At the optB88-vdW level, the point defect Al_Ti in WTiO4 (space group Imm2) (1 in 4) shows a DOS near EF (about ±0.4 eV) of 0.577 states/eV per atom.
At the DFT (PBE) level, Au (space group Fm-3m) shows a DOS near EF (about ±0.4 eV) of 0.291 states/eV per atom.